Calculated properties

DFT (r2SCAN) run on hexagonal NaNbS₂ (space group P6₃/mmc) (remark: without LO-TO splitting) finished: top zone-centre optical mode = 414 cm-1
hybrid DFT (HSE06) run on monoclinic MgMnCrS₄ (space group C2/c) finished: high-frequency dielectric constant ε∞ = 7.79, index of refraction (n) = 2.79, birefringence = 0.156, below-gap reflectance = 0.223, electronic polarizability = 22.1 Å³ per formula unit
r2SCAN+SOC run on orthorhombic BaYCuTe₂S (space group Cmcm), hole transport (remark: The undoped crystal's own electrons and holes change the coefficient by 10 μV/K or more up to 10¹⁹ per cm³ at 900 K, and the second set's often at heavier doping and lower temperature too. Those values hang on the gap, and on giving electrons and holes the same relaxation time. r2SCAN usually makes a gap too narrow. HSE06 gives these bands a gap of 1.06 eV) finished: maximum PF/τ at 300 K = 4.9 ×10¹⁰ W/(m K² s), maximum PF/τ at 600 K = 15 ×10¹⁰ W/(m K² s), maximum PF/τ at 900 K = 27 ×10¹⁰ W/(m K² s)
DFT (r2SCAN) run on orthorhombic Cu₂HgSnSe₂S₂ (space group Fmm2) finished: phonon band center = 152 cm-1, first-moment Debye temperature = 291 K, widest gap in the phonon density of states = 24 cm-1, zero-point energy = 28.2 meV per atom, cV(298 K) = 0.282 kJ/(kg K)
hybrid DFT (HSE06) run on Bi2FeSnO6 (space group P21/c) finished: high-frequency dielectric constant ε∞ = 5.58, index of refraction (n) = 2.36, birefringence = 0.068, below-gap reflectance = 0.164, electronic polarizability = 18.8 Å³ per formula unit
r2SCAN+SOC run on orthorhombic BaGa₂Se₄ (space group Cccm), hole transport finished: thermoelectric power at 300 K and a carrier density of 1e+18 cm⁻³ = 500 μV K⁻¹, thermoelectric power at 300 K and a carrier density of 1e+19 cm⁻³ = 309 μV K⁻¹, thermoelectric power at 300 K and a carrier density of 1e+20 cm⁻³ = 159 μV K⁻¹, thermoelectric power at 300 K and a carrier density of 1e+21 cm⁻³ = 62 μV K⁻¹
HSE06+SOC run on cubic YRh₃C (space group Pm3̄m) finished: Seebeck coefficient at zero doping and T = 300 K = -10 μV K⁻¹, Seebeck coefficient at zero doping and T = 600 K = -15 μV K⁻¹, Seebeck coefficient at zero doping and T = 900 K = -13 μV K⁻¹
DFT (r2SCAN) run on YSc(AsO4)2 (space group I-4m2) finished: elastic tensor component C11 = 255 GPa, elastic tensor component C12 = 49.2 GPa, elastic tensor component C13 = 103 GPa, elastic tensor component C33 = 344 GPa, elastic tensor component C44 = 73.5 GPa, elastic tensor component C66 = 26.3 GPa
r2SCAN+SOC run on orthorhombic SiSeS (space group Ima2), free carriers (electrons) finished: thermoelectric power at 300 K and a carrier density of 1e+18 cm⁻³ = -502 μV K⁻¹, thermoelectric power at 300 K and a carrier density of 1e+19 cm⁻³ = -305 μV K⁻¹, thermoelectric power at 300 K and a carrier density of 1e+20 cm⁻³ = -126 μV K⁻¹, thermoelectric power at 300 K and a carrier density of 1e+21 cm⁻³ = -33 μV K⁻¹
DFT (r2SCAN) run on half-Heusler TiPdSn finished: powder d_eff = 25.3 pm/V, largest nonlinear optical coefficient d with fundamental and second harmonic polarised in the same direction = 34.6 pm/V, index of refraction (n) = 4.658, Miller coefficient = 0.003 pm/V
hybrid DFT (HSE06) run on orthorhombic Na₂WO₂F₄ (space group Pbcn) finished: high-frequency dielectric constant ε∞ = 2.20, index of refraction (n) = 1.48, birefringence = 0.036, below-gap reflectance = 0.038, electronic polarizability = 8.47 Å³ per formula unit
DFT (r2SCAN) run on monoclinic KNdPdO₃ (space group C2/m) finished: cV(298 K) = 0.376 kJ/(kg K)
PBEsol+SOC run on cubic HfZr₃C₄ (space group Pm3̄m) finished: ħΩ_p = 3.1 eV, root-mean-square Fermi velocity = 0.60 ×10⁶ m/s, spin-summed Fermi-level DOS = 0.13 per eV per atom, electron-phonon interaction constant λel-ph = 0.16, transport electron-phonon coupling constant = 0.19, phonon energy at 50% of the integrated transport EPC strength λtr = 58 meV
r2SCAN+SOC run on orthorhombic In₂GeS₄ (space group Pnma) (remark: The undoped crystal's own electrons and holes change the coefficient by 10 μV/K or more up to 10¹⁸ per cm³ at 900 K, and the second set's often at heavier doping and lower temperature too. Those values hang on the gap, and on giving electrons and holes the same relaxation time. r2SCAN usually makes a gap too narrow. HSE06 gives these bands a gap of 1.30 eV) finished: Seebeck coefficient at zero doping and 600 K with 1/τ(E) ∝ DOS(E) = -752 μV K⁻¹, Seebeck coefficient at zero doping and 900 K with 1/τ(E) ∝ DOS(E) = -512 μV K⁻¹
hybrid DFT (HSE06) run on rhombohedral BaGa₂Sb₂O₇ (space group R32) finished: high-frequency dielectric constant ε∞ = 3.23, index of refraction (n) = 1.80, birefringence = 0.119, below-gap reflectance = 0.081, electronic polarizability = 22.1 Å³ per formula unit
r2SCAN+SOC run on trigonal Nb₃TeI₇ (space group P3m1), hole transport (remark: The undoped crystal's own electrons and holes change the coefficient by 10 μV/K or more up to 10¹⁹ per cm³ at 600 K and up to 10²⁰ at 900 K, and the second set's often at heavier doping and lower temperature too. Those values, of which some even have their sign reversed, hang on the gap, and on giving electrons and holes the same relaxation time. r2SCAN usually makes a gap too narrow. HSE06 gives these bands a gap of 1.08 eV) finished: thermoelectric power at 600 K and a carrier density of 1e+18 cm⁻³ = -116 μV K⁻¹, thermoelectric power at 600 K and a carrier density of 1e+19 cm⁻³ = 482 μV K⁻¹, thermoelectric power at 600 K and a carrier density of 1e+20 cm⁻³ = 347 μV K⁻¹, thermoelectric power at 600 K and a carrier density of 1e+21 cm⁻³ = 160 μV K⁻¹